First-principles data

Task: estimate the r2SCAN+rVV10 with HSE06 band edges result for P-6m2 WN(0001) on P63/mmc MoS2(0001), fit 2 (remark: this method failed a lab check: a barrier's change between two metals on one substrate).
Answer: E_c − E_F at the interface 0.744 eV and E_F − E_v at the interface 0.702 eV

Task: estimate the r2SCAN+rVV10 with HSE06 band edges result for Ni(111) on Nb₂O₅(111).
Answer: E_c − E_F at the interface 0.604 eV